{"compound": "stannite-type CuZn2GaS4", "method": "PET-OMAD-S (machine-learned potential)", "formation energy [eV/atom]": -0.7}
{"compound": "MgBePb2P2As2", "space_group": "P1, no. 1", "method": "DFT (LDA)", "remark": "doubtful: it includes the strain energy of another functional's geometry", "formation energy [eV/atom]": 0.0}